compound  system  theory  remark  absolute height of the 1st of 2 peaks in the oxygen K-edge absorption spectrum [Mb]  X-ray absorption cross-section σ at the 2nd of 2 O K-edge peaks [Mb]
low-density amorphous InGaZnO₄ (5.24 g/cm³)  O atom (neighbours Zn at 1.95 Å (which has 4 O), Zn at 1.98 Å (4 O), In at 2.09 Å (5 O), In at 2.24 Å (6 O)), undefected host, quenched structure no. 6, broadening width 1 eV, energies corrected to reproduce the experimental peak in ZnO  r2SCAN with a full core hole  not checked against measurements; a learned potential made the glass  1.07  0.85